crystal & space group & method & bulk modulus [GPa] \\
\hline
CuLiRbSe$_{2}$ & I$\bar{4}$m2 & SevenNet-0 (machine-learned potential) & 21 \\
VOF & P4$_{1}$2$_{1}$2 & DFT (PBEsol) & 166 \\
NbWRuCu5 & Pmm2 & MACE-MPA-0 (machine-learned potential) & 165 \\
CuAgCo$_{2}$ & Cm & EAM (force field) & 135 \\